First-principles data

cleavage of HCHO* into HCO* and H* on the (0001) face of ruthenium predosed with 3.1 Me-amd per square nanometre, 1.59 nm² cell, Me-amd: N,N'-dimethylacetamidinate
functional: harmonic transition-state theory on rev-vdW-DF2
remark: this method missed its lab check on clean surfaces' barriers; an adsorbed state may be short-lived
log10 of the reverse reaction rate per site in s⁻¹ at unit coverages and 300 °C: 8.8